Task: estimate the r²SCAN result for CuTaS3 (P21/m).
Answer: shear modulus 22 GPa and Young's modulus 54 GPa

Q: What does r²SCAN give for V4Zn2O (P4/mmm)?
A: The bulk modulus is 117 GPa.

Q: What does r²SCAN give for Ag2CdFe2Se5 (Cmc21)?
A: The calculated band gap is 0.58 eV.

Task: estimate the r²SCAN result for RaPoF6 (R-3m).
Answer: calculated least direct gap 5.25 eV